Task: estimate the DFT-PBEsol result for interstitial H in zinc-blende ZnSe in F-43m (charge +1) (remark: its small supercell probably lowers the symmetry; rough, as an atom is too loosely held to be harmonic).
Answer: on-site IFC of H (softest axis) 0.4 eV/Å², H self-force constant in the principal direction of intermediate stiffness 0.4 eV/Å² and on-site IFC of H (stiffest axis) 17.1 eV/Å²